According to r2SCAN+rVV10, Pb5I2F8 (R3m, no. 160) has an average volume per atom of 19.9 Å^3/atom. According to PBE, TlSe-type GaInTe2 (I4/mcm, no. 140) has an average volume per atom of 31.2 Å^3/atom. According to r2SCAN, In2PtK (Cmcm, no. 63) has an average volume per atom of 26.5 Å^3/atom. At the PBE level, WTa3HoC5 (R3m, no. 160) (ISPIN = 1) shows an average volume per atom of 11.7 Å^3/atom.